Simulation summary

We ran HISS on N on O's site in HfO2 (space group Pca21) (on the O site with 4 Hf neighbours at a mean 2.18 Å, net spin 0 μB at charge +7 and 1 μB at charge +6) (remark: it has rearranged away from the named sites; a lower electronic state was found; one charge is never the lowest (negative U); an unsure charge correction; a lower structure may be missing; such values missed their lab check) and found that its relaxation energy in charge state +7, from the equilibrium geometry of charge state +6 is 3.13 eV and its relaxation energy in charge state +6, from the equilibrium geometry of charge state +7 is 4.11 eV.